When Ge2BiAsSe2 [No. 11] (superlattice with 2/2 periodicity) is calculated with r2SCAN+D3(BJ), the average distance from Bi to its 3 nearest neighbors is 2.734 Å and the average distance from As to its 3 nearest neighbors is 2.602 Å.